Calculated properties

1. Mo2Nb3ZrN6 (P3m1, #156), +1.2% (0001) biaxial strain: PBE a 2.971 Å, cell parameter along the c axis 17.36 Å, density 8.082 g/cc, average nearest-neighbor distance 2.226 Å, shortest Nb–X distance (X in the first shell) 2.215 Å, largest Nb–ligand distance in the first coordination shell 2.263 Å